Calculated properties

ωB97M-V/C-PCM//B3LYP-D4 run on Zn–O cleavage by HCl(aq) in Zn(OH)(H₂O)₂–OGa(OH)₂(H₂O) (In, Ga, Zn or Sn oxide model cluster, e.g. for IGZO or ITO), 3 additional explicit water molecules, 1 M preassociated etchant, incoming ligand binds to the metal first (remark: this method missed its lab check; includes the metal's uptake of water; the metal may hold too few waters; forms with a further bridge, which can be much lower, were left out) finished: G(reactant complex) − G(separated reactants) at 25 °C = -92.5 kJ/mol, free energy of the Zn–Cl bond-forming transition state TS1 relative to the isolated reactants at 25 °C = -72.4 kJ/mol
ωB97M-V/C-PCM//B3LYP-D4 run on the aqueous oxidation of the Si-H bond of Si-H on the dimer of a nine-atom cage cut from Si(100) and capped with H (a cluster model of silicon) by H2O2 with NH3, 3 further explicit waters, etchant at 1 mol/L, its parts already together, multistep oxidation (remark: this method missed its lab check) finished: G(reactant complex) − G(separated reactants) at 25 °C = 31.9 kJ/mol, free energy of the Si–O bond-forming transition state TS1 relative to the isolated reactants at 25 °C = 70.5 kJ/mol, Gibbs free energy change for forming the intermediate adduct from the separated reactants at 25 °C = 60.5 kJ/mol, free energy of the product complex with respect to the isolated reactants at 25 °C = -375.0 kJ/mol
LC-ωPBE-D3(BJ)/SMD//B3LYP-D4 run on HF₂⁻-mediated W–O bond scission in the WO₃ model cluster WO₂(OH)-OWO₂OH in water, with 4 extra explicit water molecules and 1 M etchant, route where the new group first attaches to the metal (remark: this method missed its lab check; includes the metal's uptake of water; the metal may hold too few waters; forms with a further bridge, which can be much lower, were left out) finished: G(reactant complex) − G(separated reactants) at 25 °C = -64.6 kJ/mol, ΔG at 25 °C from the separated reactants to the first transition state (W–F bond formation with hydrogen transfer) = -46.1 kJ/mol, G(first intermediate) − G(separated reactants) at 25 °C (intermediate with the bond intact and a new non-water group on the metal) = -86.7 kJ/mol, ΔG(separated reactants → transition state 2) for forming the W–F bond at 25 °C = -60.4 kJ/mol, ΔG(IM2) relative to isolated reactants (bond unbroken, new metal-bound group other than H₂O, T = 25 °C) = -108.7 kJ/mol, free energy of the H-transfer transition state TS3 relative to the isolated reactants at 25 °C = -56.8 kJ/mol
ωB97M-V/SMD//B3LYP-D4 run on aqueous cleavage of the Si-O bond of Si(CH3)2-O in the ring Si(CH3)2O(SiH2O)3 (a cluster model of a low-k organosilicate) by water, direct reaction in pure water with 3 more waters included explicitly, no intermediate adduct (remark: this method missed its lab check) finished: G(reactant complex) − G(separated reactants) at 25 °C = 25.3 kJ/mol, ΔG(separated reactants → TS, 25 °C) for concerted Si–O bond formation and cleavage with 4 H transfers = 130.7 kJ/mol, free energy of the product complex with respect to the isolated reactants at 25 °C = 31.9 kJ/mol
PBE0-D3(BJ)/SMD//B3LYP-D4 run on the aqueous cleavage of the In-O bond of InF2(H2O)-OIn(OH)2(H2O) (a cluster model of In2O3) by F⁻, 3 further explicit waters, etchant at 1 mol/L, a path on which the metal first binds the new group (remark: this method missed its lab check; includes the metal's uptake of water; the metal may hold too few waters; forms with a further bridge, which can be much lower, were left out) finished: G(reactant complex) − G(separated reactants) at 25 °C = -47.5 kJ/mol, free energy of the product complex with respect to the isolated reactants at 25 °C = -27.3 kJ/mol
LC-ωPBE-D3(BJ)/SMD//B3LYP-D4 run on oxidation of Si(SiH₃)(OH)₂-H at its Si-H bond by H₂O₂ with added HF in aqueous solution (cluster model of Si), 3 additional explicit water molecules, 1 M preassociated etchant, stepwise oxidation (remark: this method missed its lab check) finished: G(reactant complex) − G(separated reactants) at 25 °C = 15.0 kJ/mol, free energy of TS1 with respect to the isolated reactants at 25 °C (Si–O formation with 2 H transfers) = 67.2 kJ/mol, Gibbs free energy change for forming the intermediate adduct from the separated reactants at 25 °C = 65.0 kJ/mol, ΔG‡_TS2 vs. infinitely separated reactants, H-O formation, Si-H and O-O scission, 2 H transfers, 25 °C = 131.5 kJ/mol, free energy of the product complex with respect to the isolated reactants at 25 °C = -458.9 kJ/mol
ωB97M-V/SMD//B3LYP-D4 run on OH⁻-mediated Si–O bond scission in the SiO₂ model cluster SiF₃-OSiH₃ in water, 6 added explicit waters, c(etchant) = 1 mol/L, along the associative path (remark: this method missed its lab check) finished: G(reactant complex) − G(separated reactants) at 25 °C = 27.3 kJ/mol, ΔG for forming the first intermediate, an adduct, from the separate reactants at 25 °C = -79.8 kJ/mol, ΔG(separated reactants → transition state 2) for forming the Si–O bond at 25 °C = -53.1 kJ/mol, Gibbs free energy of the second intermediate (adduct) relative to the separated reactants at 25 °C = -56.1 kJ/mol, G_rel of the 3rd intermediate (adduct, T = 25 °C, zero at isolated reactants) = -27.3 kJ/mol, ΔG of adduct intermediate IM4 with respect to the separate reactants at 25 °C = -39.6 kJ/mol
ωB97M-V/C-PCM//B3LYP-D4 run on OH⁻-mediated Si–Ge bond scission in the SiGe model cluster Si(GeH₃)(OH)₂-GeH₃ in water, no added explicit waters, c(etchant) = 1 mol dm⁻³, via an associative pathway (remark: this method missed its lab check; with so few waters the separated reactants lie too high, so the etchant seems too reactive) finished: G(reactant complex) − G(separated reactants) at 25 °C = -80.4 kJ/mol, ΔG at 25 °C from the separated reactants to the first transition state (Si–O bond formation with hydrogen transfer) = -31.2 kJ/mol, ΔG for forming the first intermediate, an adduct, from the separate reactants at 25 °C = -90.4 kJ/mol, relative free energy of the bond-cleaved second intermediate bearing a new group on its center (25 °C, sum of isolated reactants set to zero) = -131.2 kJ/mol, free energy of the H-transfer transition state TS3 relative to the isolated reactants at 25 °C = -111.0 kJ/mol, free energy of the product complex with respect to the isolated reactants at 25 °C = -155.3 kJ/mol
r²SCAN-D4/SMD//B3LYP-D4 run on OH⁻-induced splitting of the Ti–N bond in the oxidized titanium nitride surface model TiF₃-NH₂ under aqueous conditions, 3 additional explicit water molecules, 1 M etchant, hydrolysis (remark: this method missed its lab check; includes the metal's uptake of water; the metal may hold too few waters) finished: G(reactant complex) − G(separated reactants) at 25 °C = -150.6 kJ/mol, relative Gibbs free energy of the Ti–N cleavage TS at 25 °C (separated reactants = 0) = -122.1 kJ/mol, free energy of the product complex with respect to the isolated reactants at 25 °C = -148.3 kJ/mol
ωB97M-V/SMD//B3LYP-D4 run on NH₂O⁻-mediated Si–Ge bond scission in the SiGe model cluster Si(GeH₃)₂(OH)-GeH₃ in water, 3 added explicit waters, c(etchant) = 1 mol/L, along the associative path (remark: this method missed its lab check) finished: G(reactant complex) − G(separated reactants) at 25 °C = -24.9 kJ/mol, ΔG at 25 °C from the separated reactants to the first transition state (Si–O bond formation with hydrogen transfer) = 15.2 kJ/mol, ΔG for forming the first intermediate, an adduct, from the separate reactants at 25 °C = -11.6 kJ/mol, relative free energy of the bond-cleaved second intermediate bearing a new group on its center (25 °C, sum of isolated reactants set to zero) = -20.8 kJ/mol, free energy of the H-transfer transition state TS3 relative to the isolated reactants at 25 °C = -7.7 kJ/mol, free energy of the product complex with respect to the isolated reactants at 25 °C = -89.3 kJ/mol
ωB97M-V/C-PCM//B3LYP-D4 run on aqueous-phase rupture of the Ge–Si linkage in GeH(OH)₂-SiH₃, a cluster mimicking SiGe, by HF₂⁻ in the presence of NH₄⁺, 3 extra explicit H2O, [preassociated etchant] = 1 M, associative mechanism (remark: this method missed its lab check) finished: G(reactant complex) − G(separated reactants) at 25 °C = 16.1 kJ/mol, ΔG for forming the first intermediate, an adduct, from the separate reactants at 25 °C = 28.0 kJ/mol, free energy of the second transition state (Ge–Si bond breaking) relative to the isolated reactants at 25 °C = 152.4 kJ/mol, relative free energy of the bond-cleaved second intermediate bearing a new group on its center (25 °C, sum of isolated reactants set to zero) = 141.0 kJ/mol, Gibbs free energy of TS3 (2 H transfers) relative to the separated reactants at 25 °C = 149.3 kJ/mol, free energy of the product complex with respect to the isolated reactants at 25 °C = -34.7 kJ/mol
LC-ωPBE-D3(BJ)/SMD//B3LYP-D4 run on the aqueous cleavage of the Zn-Se bond of Zn(OH)(H2O)2-SeH (a cluster model of ZnSe) by water, 3 further explicit waters, in pure water, hydrolysis (remark: this method missed its lab check; includes the metal's uptake of water; the metal may hold too few waters) finished: G(reactant complex) − G(separated reactants) at 25 °C = -8.7 kJ/mol, relative Gibbs free energy of the Zn–Se cleavage TS at 25 °C (separated reactants = 0) = 44.7 kJ/mol, free energy of the product complex with respect to the isolated reactants at 25 °C = 44.3 kJ/mol
ωB97M-V/SMD//B3LYP-D4 run on Si-Si bond-cleavage reaction of SiH₂(NH₂)-SiH₃ with HF₂⁻ in aqueous medium (Si-rich silicon nitride cluster model), 3 added explicit waters, c(etchant) = 1 mol/L, along the associative path (remark: this method missed its lab check) finished: G(reactant complex) − G(separated reactants) at 25 °C = 31.7 kJ/mol, free energy of the Si–F bond-forming transition state TS1 relative to the isolated reactants at 25 °C = 40.0 kJ/mol, ΔG for forming the first intermediate, an adduct, from the separate reactants at 25 °C = -21.3 kJ/mol, ΔG(separated reactants → transition state 2) for forming the Si–F bond at 25 °C = 3.5 kJ/mol, Gibbs free energy of the second intermediate (adduct) relative to the separated reactants at 25 °C = -19.8 kJ/mol, ΔG(TS3) vs. separated reactants, Si–Si bond breaking, T = 25 °C = 8.0 kJ/mol
r²SCAN-D4/SMD//B3LYP-D4 run on aqueous-phase oxidation of SiH(GeH₃)₂-GeH₃ at its Si-Ge bond by a peracetic acid/HF mixture (SiGe cluster model), 3 additional explicit water molecules, 1 M preassociated etchant, single-step oxidation (remark: this method missed its lab check) finished: G(reactant complex) − G(separated reactants) at 25 °C = 21.2 kJ/mol, TS free energy vs. isolated reactants (Si-O and Ge-O made, Si-Ge and O-O broken, with 2 H transfers) at 25 °C = 78.7 kJ/mol, free energy of the product complex with respect to the isolated reactants at 25 °C = -379.8 kJ/mol
PBE0-D3(BJ)/SMD//B3LYP-D4 run on oxidation of the Ge–Si bond in GeH(SiH₃)(OH)-SiH₃ (a cluster model of SiGe) by aqueous H₂O₂ in the presence of F⁻, 3 additional explicit water molecules, 1 M preassociated etchant, stepwise oxidation (remark: this method missed its lab check) finished: G(reactant complex) − G(separated reactants) at 25 °C = 8.0 kJ/mol, ΔG at 25 °C from the separated reactants to the first transition state (Si–O bond formation with hydrogen transfer) = 67.5 kJ/mol, Gibbs free energy of the first intermediate (bond intact) relative to the separated reactants at 25 °C = 57.7 kJ/mol, free energy of the second transition state (2 hydrogen transfers) with respect to the isolated reactants at 25 °C = 69.4 kJ/mol, relative Gibbs free energy of intermediate 2 vs. separated reactants, target bond still intact, at 25 °C = 55.3 kJ/mol, Gibbs energy of the third transition state relative to the separated reactants (Ge-O forms, Ge-Si breaks, O-O breaks and 2 H transfers, 25 °C) = 82.9 kJ/mol
ωB97M-V/SMD//B3LYP-D4 run on Ge–F bond cleavage in Ge(OH)₃-F by HF in aqueous solution, 3 added explicit waters, c(etchant) = 1 mol/L, along the associative path (remark: this method missed its lab check) finished: G(reactant complex) − G(separated reactants) at 25 °C = 18.2 kJ/mol, ΔG at 25 °C from the separated reactants to the first transition state (Ge–F bond formation with hydrogen transfer) = 25.3 kJ/mol, Gibbs free energy change for forming the intermediate adduct from the separated reactants at 25 °C = 1.8 kJ/mol, free energy of the second transition state (Ge–F bond breaking and hydrogen transfer) with respect to the isolated reactants at 25 °C = 25.7 kJ/mol, free energy of the product complex with respect to the isolated reactants at 25 °C = 18.4 kJ/mol
LC-ωPBE-D3(BJ)/SMD//B3LYP-D4 run on the aqueous cleavage of the Si-Si bond of SiF3-SiH3 (a cluster model of silicon) by water (helped by NH3), 3 further explicit waters, etchant at 1 mol/L, associative path (remark: this method missed its lab check) finished: G(reactant complex) − G(separated reactants) at 25 °C = 29.0 kJ/mol, free energy of TS1 with respect to the isolated reactants at 25 °C (Si–O formation with 2 H transfers) = 31.4 kJ/mol, ΔG for forming the first intermediate, an adduct, from the separate reactants at 25 °C = -32.8 kJ/mol, Gibbs free energy of TS2 (Si–Si bond cleavage) relative to the separated reactants at 25 °C = 58.3 kJ/mol, relative free energy of the bond-cleaved second intermediate bearing a new group on its center (25 °C, sum of isolated reactants set to zero) = 43.9 kJ/mol, Gibbs free energy of TS3 (2 H transfers) relative to the separated reactants at 25 °C = 42.1 kJ/mol
PBE0-D3(BJ)/SMD//B3LYP-D4 run on the aqueous cleavage of the Si-O bond of Si(OSiH3)(OH)2-OSiH3 (a cluster model of SiO2) by acid hydrolysis with H3O⁺, 2 further explicit waters, etchant at 1 mol/L, associative path (remark: this method missed its lab check; probably too high, as the hydronium must stay beside the bond) finished: G(reactant complex) − G(separated reactants) at 25 °C = 19.3 kJ/mol, ΔG at 25 °C from the separated reactants to the first transition state (Si–O bond formation with hydrogen transfer) = 83.8 kJ/mol, Gibbs free energy change for forming the intermediate adduct from the separated reactants at 25 °C = 75.2 kJ/mol, free energy of the second transition state (Si–O bond breaking and hydrogen transfer) with respect to the isolated reactants at 25 °C = 86.5 kJ/mol, free energy of the product complex with respect to the isolated reactants at 25 °C = 39.7 kJ/mol
r²SCAN-D4/SMD//B3LYP-D4 run on breaking of the In-O bond in a cluster model of In₂O₃, In(OH)₂(H₂O)-OIn(OH)₂(H₂O), on reaction with HF in the aqueous phase, with 3 extra explicit water molecules and 1 M etchant, route where the new group first attaches to the metal (remark: this method missed its lab check; includes the metal's uptake of water; the metal may hold too few waters; forms with a further bridge, which can be much lower, were left out) finished: G(reactant complex) − G(separated reactants) at 25 °C = -83.4 kJ/mol, free energy of the In–F bond-forming transition state TS1 relative to the isolated reactants at 25 °C = -52.5 kJ/mol, free energy of the second transition state (In–O bond breaking) relative to the isolated reactants at 25 °C = -60.9 kJ/mol, free energy of the product complex with respect to the isolated reactants at 25 °C = -63.6 kJ/mol
ωB97M-V/C-PCM//B3LYP-D4 run on aqueous cleavage of the Si-O bond of SiF₃-OSi(OH)₃ (a cluster model of SiO₂) by water (helped by acetic acid), 3 added explicit waters, c(etchant) = 1 mol/L, along the associative path (remark: this method missed its lab check) finished: G(reactant complex) − G(separated reactants) at 25 °C = 17.6 kJ/mol, free energy of the Si–O bond-forming transition state TS1 relative to the isolated reactants at 25 °C = 22.9 kJ/mol, ΔG for forming the first intermediate, an adduct, from the separate reactants at 25 °C = 11.9 kJ/mol, ΔG(separated reactants → transition state 2) for forming the Si–O bond at 25 °C = 34.2 kJ/mol, Gibbs free energy of the second intermediate (adduct) relative to the separated reactants at 25 °C = 20.2 kJ/mol, G_rel of the 3rd intermediate (adduct, T = 25 °C, zero at isolated reactants) = 32.4 kJ/mol
LC-ωPBE-D3(BJ)/SMD//B3LYP-D4 run on Si-Si oxidation in the Si(SiH₃)F₂-SiH₃ silicon cluster model by H₂O₂(aq), +1 explicit H2O, [etchant] = 1 M, multi-step oxidation mechanism (remark: this method missed its lab check) finished: G(reactant complex) − G(separated reactants) at 25 °C = 25.3 kJ/mol, free energy of the Si–O bond-forming transition state TS1 relative to the isolated reactants at 25 °C = 79.4 kJ/mol, ΔG for forming the first intermediate, an adduct, from the separate reactants at 25 °C = 67.1 kJ/mol, Gibbs energy ΔG of transition state 2 (transfer of hydrogen) relative to the infinitely separated reactants at 25 °C = 103.3 kJ/mol, Gibbs free energy of the second intermediate (adduct) relative to the separated reactants at 25 °C = 75.3 kJ/mol, free energy of the product complex with respect to the isolated reactants at 25 °C = -517.0 kJ/mol
ωB97M-V/C-PCM//B3LYP-D4 run on aqueous cleavage of the Ge-O bond of GeH2(GeH3)-OH (a cluster model of germanium) by acid hydrolysis with H3O⁺, 3 added explicit waters, c(etchant) = 1 mol/L, along the associative path (remark: this method missed its lab check) finished: G(reactant complex) − G(separated reactants) at 25 °C = 19.4 kJ/mol, Gibbs free energy change for forming the intermediate adduct from the separated reactants at 25 °C = 19.4 kJ/mol, free energy of the product complex with respect to the isolated reactants at 25 °C = 24.2 kJ/mol
LC-ωPBE-D3(BJ)/SMD//B3LYP-D4 run on cleavage of the Hf–O bond by aqueous F⁻ in the Hf(OH)₃-OHf(OH)₃ cluster model of HfO₂, with 4 extra explicit water molecules and 1 M etchant, route where the new group first attaches to the metal (remark: this method missed its lab check; includes the metal's uptake of water; the metal may hold too few waters; forms with a further bridge, which can be much lower, were left out) finished: G(reactant complex) − G(separated reactants) at 25 °C = -97.7 kJ/mol, free energy of the Hf–F bond-forming transition state TS1 relative to the isolated reactants at 25 °C = -68.0 kJ/mol, Gibbs energy with respect to the infinitely separated reactants of the intermediate with the bond intact and a new group other than water coordinated to the metal at 25 °C = -141.1 kJ/mol, free energy of the second transition state (Hf–O bond breaking) relative to the isolated reactants at 25 °C = -81.8 kJ/mol, free energy of the product complex with respect to the isolated reactants at 25 °C = -121.5 kJ/mol
LC-ωPBE-D3(BJ)/SMD//B3LYP-D4 run on acid hydrolysis of the Si–O bond in the SiO₂ cluster model Si(OH)F₂-OSiH₃ by aqueous H₃O⁺, 1 explicit waters beyond the reactants, c(etchant) = 1 mol/L, associative (remark: this method missed its lab check; with so few waters the separated reactants lie too high, so the etchant seems too reactive) finished: G(reactant complex) − G(separated reactants) at 25 °C = 29.9 kJ/mol, free energy of the Si–O bond-forming transition state TS1 relative to the isolated reactants at 25 °C = 65.1 kJ/mol, ΔG for forming the first intermediate, an adduct, from the separate reactants at 25 °C = 60.2 kJ/mol, Gibbs energy ΔG of transition state 2 (transfer of hydrogen) relative to the infinitely separated reactants at 25 °C = 103.4 kJ/mol, Gibbs free energy of the second intermediate (adduct) relative to the separated reactants at 25 °C = 84.0 kJ/mol, Gibbs free energy change from the isolated reactants to the third transition state (coupled Si-O cleavage and H transfer) at 25 °C = 84.4 kJ/mol
PBE0-D3(BJ)/SMD//B3LYP-D4 run on low-k OSG hydrolysis in water with NH₃ assisting (cluster Si(OH)F₂-CH₃, Si-C bond broken), 3 added explicit waters, c(etchant) = 1 mol/L, along the associative path (remark: this method missed its lab check) finished: G(reactant complex) − G(separated reactants) at 25 °C = 3.1 kJ/mol, ΔG at 25 °C from the separated reactants to the first transition state (Si–O bond formation with hydrogen transfer) = 45.8 kJ/mol, Gibbs free energy change for forming the intermediate adduct from the separated reactants at 25 °C = 8.5 kJ/mol, ΔG of TS2 vs. separated reactants (Si–C cleavage + H transfer, 25 °C) = 143.6 kJ/mol, free energy of the product complex with respect to the isolated reactants at 25 °C = -79.0 kJ/mol
DLPNO-CCSD(T)/CBS//B3LYP-D4 plus ωB97M-V/SMD solvation run on acid hydrolysis of the B-O bond in B(OH)₂-OSi(OH)₃ (a borosilicate glass cluster model) with H₃O⁺ in aqueous solution, 2 added explicit waters, c(etchant) = 1 mol/L, along the associative path (remark: this method missed its lab check; probably too high, as the hydronium must stay beside the bond) finished: G(reactant complex) − G(separated reactants) at 25 °C = 24.6 kJ/mol, free energy of the B–O bond-forming transition state TS1 relative to the isolated reactants at 25 °C = 59.2 kJ/mol, ΔG for forming the first intermediate, an adduct, from the separate reactants at 25 °C = 52.1 kJ/mol, Gibbs free energy of the second intermediate (adduct) relative to the separated reactants at 25 °C = 68.0 kJ/mol, Gibbs free energy change from the isolated reactants to the third transition state (coupled B-O cleavage and H transfer) at 25 °C = 73.2 kJ/mol, free energy of the product complex with respect to the isolated reactants at 25 °C = 32.9 kJ/mol
ωB97M-V/C-PCM//B3LYP-D4 run on F⁻-induced Si–Si bond scission in the silicon model cluster SiH(SiH₃)₂–SiH₃ in water, 4 added explicit waters, c(etchant) = 1 mol/L, along the associative path (remark: this method missed its lab check) finished: G(reactant complex) − G(separated reactants) at 25 °C = 32.3 kJ/mol, free energy of the Si–F bond-forming transition state TS1 relative to the isolated reactants at 25 °C = 61.1 kJ/mol, ΔG for forming the first intermediate, an adduct, from the separate reactants at 25 °C = 54.0 kJ/mol, relative free energy of the bond-cleaved second intermediate bearing a new group on its center (25 °C, sum of isolated reactants set to zero) = 98.2 kJ/mol, free energy of the third intermediate, with the bond cleaved and a new group attached to the centre, with respect to the isolated reactants at 25 °C = 95.6 kJ/mol, ΔG(TS4) vs. separated reactants (H transfer, 25 °C) = 97.0 kJ/mol
PBE0-D3(BJ)/SMD//B3LYP-D4 run on the aqueous cleavage of the Si-Br bond of Si(SiH3)3-Br (a cluster model of silicon after a halogen's etch) by HF2⁻, 4 further explicit waters, etchant at 1 mol/L, associative path (remark: this method missed its lab check) finished: G(reactant complex) − G(separated reactants) at 25 °C = 25.9 kJ/mol, Gibbs free energy change for forming the intermediate adduct from the separated reactants at 25 °C = -6.2 kJ/mol, free energy of the product complex with respect to the isolated reactants at 25 °C = -28.4 kJ/mol
ωB97M-V/C-PCM//B3LYP-D4 run on Ge-Ge bond breaking by HF in aqueous germanium etching (cluster model Ge(GeH₃)(OH)F-GeH₃), 3 added explicit waters, c(etchant) = 1 mol/L, along the associative path (remark: this method missed its lab check) finished: G(reactant complex) − G(separated reactants) at 25 °C = 26.1 kJ/mol, ΔG for forming the first intermediate, an adduct, from the separate reactants at 25 °C = 36.2 kJ/mol, Gibbs free energy of TS2 (Ge–Ge bond cleavage) relative to the separated reactants at 25 °C = 150.1 kJ/mol, relative free energy of the bond-cleaved second intermediate bearing a new group on its center (25 °C, sum of isolated reactants set to zero) = 140.5 kJ/mol, free energy of the product complex with respect to the isolated reactants at 25 °C = 10.5 kJ/mol
LC-ωPBE-D3(BJ)/SMD//B3LYP-D4 run on OH⁻-mediated Al–O bond scission in the Al₂O₃ model cluster AlF₂(H₂O)-OAl(OH)₂(H₂O) in water, 3 additional explicit water molecules, 1 M etchant, hydrolysis (remark: this method missed its lab check; includes the metal's uptake of water; the metal may hold too few waters; forms with a further bridge, which can be much lower, were left out) finished: G(reactant complex) − G(separated reactants) at 25 °C = -55.0 kJ/mol
PBE0-D3(BJ)/SMD//B3LYP-D4 run on breaking of the Si-O bond in a cluster model of SiO₂, SiF₃-OSi(OH)₃, on reaction with HF in the aqueous phase, 2 added explicit waters, c(etchant) = 1 mol/L, along the associative path (remark: this method missed its lab check) finished: G(reactant complex) − G(separated reactants) at 25 °C = 16.5 kJ/mol, ΔG at 25 °C from the separated reactants to the first transition state (Si–F bond formation with hydrogen transfer) = 33.0 kJ/mol, ΔG for forming the first intermediate, an adduct, from the separate reactants at 25 °C = 3.7 kJ/mol, ΔG‡ of TS2 (Si–O bond making with H transfer, 25 °C) measured from the separated reactants = 46.9 kJ/mol, Gibbs free energy of the second intermediate (adduct) relative to the separated reactants at 25 °C = 18.6 kJ/mol, Gibbs free energy change from the isolated reactants to the third transition state (coupled Si-O cleavage and H transfer) at 25 °C = 31.3 kJ/mol
LC-ωPBE-D3(BJ)/SMD//B3LYP-D4 run on Si-Si bond rupture of SiH-Si under attack by OH⁻ (with N(CH₃)₄⁺) in aqueous solution, at a corner of a ten-atom cage of silicon with H caps, as on a (111) face (cluster model), 3 extra explicit H2O, [preassociated etchant] = 1 M, associative mechanism (remark: this method missed its lab check) finished: G(reactant complex) − G(separated reactants) at 25 °C = 23.3 kJ/mol, free energy of the Si–O bond-forming transition state TS1 relative to the isolated reactants at 25 °C = 55.7 kJ/mol, ΔG for forming the first intermediate, an adduct, from the separate reactants at 25 °C = 38.7 kJ/mol, relative free energy of the bond-cleaved second intermediate bearing a new group on its center (25 °C, sum of isolated reactants set to zero) = 42.2 kJ/mol, free energy of the H-transfer transition state TS3 relative to the isolated reactants at 25 °C = 64.2 kJ/mol, free energy of the product complex with respect to the isolated reactants at 25 °C = -31.1 kJ/mol